| crystal | symmetry | theory | surface energy [J/m2] |
|---|---|---|---|
| (001) AlOSnTaTi5 surface | Pmn21 | r²SCAN | 1.83 |